Simulation summary

| crystal | space group | system | method | density of states within about 0.4 eV of the Fermi level [states/eV per atom] |
|---|---|---|---|---|
| TiMo3S2Se6 | P3m1 | (0001) biaxial strain, ε = -3% | LDA | 0.196 |